Calculated properties

bare monoclinic ZrO2(-111), surface O atom (bonded to 2 Zr, and to Ti of the adsorbate; 0.1 Å above the adsorbate-free surface's top heavy atom) beside intact adsorbed Ti(NMe2)4, coverage 0.75 per nm² by PBEsol ΔSCF on r2SCAN+rVV10 geometries (remark: its lab check passed, but had no case like this) -> E<sub>B</sub>(O 1s) (adsorbate-free surface E<sub>vac</sub> = 0, calibrated to one experimental line) 534.69 eV, O 1s binding energy shift relative to the substrate peak -0.65 eV
In-Ga-O in the amorphous phase (In:Ga at. ratio 1:1), Ga atom (bonded to 4 O; 3.33 Å from the defect) at an O vacancy holding one H (charge -1; as H on metal; the missing O was bonded to 3 In and 1 Ga; nearest metals In at 1.6 Å, Ga at 1.7 Å, In at 2.4 Å, In at 2.4 Å and Ga at 3.6 Å) by DFT-r2SCAN (remark: such values missed their lab check; a learned potential made the glass; metals trap two of the electrons, and in HSE06 such forms are almost never as stable as charge +1) -> ⁷¹Ga quadrupolar coupling constant C_Q 19.4 MHz, EFG asymmetry parameter η 0.62
bimolecular gas-phase exchange WOF<sub>4</sub> + SiCl(CH<sub>3</sub>)<sub>3</sub> → WOClF<sub>3</sub> + SiF(CH<sub>3</sub>)<sub>3</sub> by PBE0-D3(BJ)//ωB97X-D3(BJ) (remark: not checked against measurements) -> ΔH‡(298 K) relative to separated reactants on the singlet surface 60.2 kJ mol⁻¹
antipolar orthorhombic Pbca ZrO<sub>2</sub> with cation fractions of 6.25% lanthanum and 6.25% tantalum, lattice-matched to the polar phase's (001) plane under +2% biaxial strain, own minimum-energy orientation, cation disorder from a single Zr<sub>28</sub>La<sub>2</sub>Ta<sub>2</sub>O<sub>64</sub> SQS by r2SCAN+rVV10 (remark: not checked against measurements) -> pseudocubic short-axis length 4.982 Å, intermediate pseudocubic lattice constant 5.199 Å, longest pseudocubic lattice parameter 5.396 Å
the aqueous cleavage of the Sn-O bond of Sn(OH)-OSnOH (a cluster model of SnO) by H3PO4, 3 further explicit waters, etchant at 1 mol/L, a path on which the metal first binds the new group by LC-ωPBE-D3(BJ)/SMD//B3LYP-D4 (remark: this method missed its lab check; the change with temperature is unreliable; rough, as its top isn't a saddle; the metal has fewer neighbors than in many solids, so may react far more easily than its film; the metal may hold too few waters; ωB97M-V's barriers on metals are below measured ones; forms with a further bridge, which can be much lower, were left out) -> per-bond log10 TST rate (rate in s⁻¹) for 1 M etchant at T = 80 °C 8.6, per-bond log10 TST rate (rate in s⁻¹) for 1 M etchant at T = 160 °C 9.1
pristine Ag(111), ordered monolayer of the phosphonic acid C12H11O3P (R-PO(OH)2 → RPO3H* + ½ H2, R = biphenyl-4-yl), 3.47 × 10¹⁴ molecules/cm², 1 per cell by optB88-vdW on rev-vdW-DF2 geometries (remark: this kind of calculation missed its lab check; such changes were mostly too negative; noisy by about 0.05 eV) -> work-function modification Δϕ due to the coating -0.61 eV
the aqueous cleavage of the Ge-O bond of Ge(SiH3)3-OH (a cluster model of SiGe) by water, 3 further explicit waters, in pure water, direct path with no adduct by r2SCAN-D4/SMD//B3LYP-D4 (remark: this method missed its lab check; the change with temperature is unreliable) -> log10 of the per-bond transition state theory rate in s⁻¹ at 80 °C in pure H2O -3.1, log10 of the per-bond transition state theory rate in s⁻¹ at 160 °C in pure H2O -1.7
hydroxyl-covered anatase TiO<sub>2</sub>(001) with a terminal OH density of 4.7 × 10¹⁴ cm⁻², O atom (in C6H15O3Ti; bonded to C and Ti, and to Ti of the surface) of the adsorbed product of the step O-Ti(OiPr)3* + H2O → O-Ti(OH)(OiPr)2* + iPrOH (earlier: Ti(OiPr)4 binds at O-H and loses OiPr as iPrOH), surface coverage 0.78 nm⁻² by PBEsol ΔSCF on r2SCAN+rVV10 geometries (remark: not checked against measurements; the real surface's full reconstruction is left out; the product may have lower forms) -> ΔBE of O 1s with respect to O bonded to C and Ti in isolated gas-phase titanium tetraisopropoxide 0.36 eV
one Pb atom on a substrate-free 1T-HfS<sub>2</sub> single layer with an isolated S vacancy in the upper atomic plane of S, at the saddle point for penetration through the sheet by r2SCAN+rVV10 -> z (mid-plane of the sheet = 0) -0.82 Å, atoms-in-molecules (AIM) charge on Pb 0.13 e, minimum Pb–S separation 2.49 Å, minimum Pb–Hf separation 2.71 Å, deformation energy, E<sub>def</sub>, of the 2D sheet 4.28 eV
formation of cyclo[CCHCHCHCH]* and H* from a chemisorbed Cp ligand on Cu(111) by rev-vdW-DF2 -> stretched C-H bond length in the TS geometry (bond breaking) 1.81 Å, modulus of the imaginary harmonic frequency of the transition structure on a rigid slab 1030 cm^-1, net charge on the adsorbate at the saddle point (Bader partitioning) -0.56 e, ZPE correction to the forward barrier -0.19 eV
formation of [TiO(C<sub>2</sub>H<sub>4</sub>NO<sub>2</sub>)<sub>2</sub>(OH)<sub>2</sub>]²⁻ and 2 H<sub>2</sub>O from [TiO(C<sub>2</sub>H<sub>4</sub>NO<sub>2</sub>)(OH)<sub>3</sub>(H<sub>2</sub>O)]²⁻ and C<sub>2</sub>H<sub>5</sub>NO<sub>2</sub> in aqueous solution, ligand, in any protonation state: glycinate by ωB97M-V/C-PCM//B3LYP-D4 with no outer waters (remark: not checked against measurements, and ωB97M-V/SMD's mean absolute error on binding constants is 9.3 log units) -> logarithm of the equilibrium constant (log_10 K) at 25 °C 12.2
MgO [Fm-3m], Ga on Mg's site next to N on O's site, charge +1, spin 1/2, about C2v symmetry, nucleus: O with 6 Mg at 2.08 to 2.11 Å, 3.04 Å from the atom with the most spin, mean of 4 alike by DD-PBE0 on HSE06 geometries -> a<sub>iso</sub>(¹⁷O) -0.52 MHz, A<sub>dip</sub>(¹⁷O) (A∥ = A<sub>iso</sub> + 2A_dip) -1.28 MHz, C<sub>Q</sub>(¹⁷O) 0.14 MHz, Voronoi spin population of the atom 0.005 electrons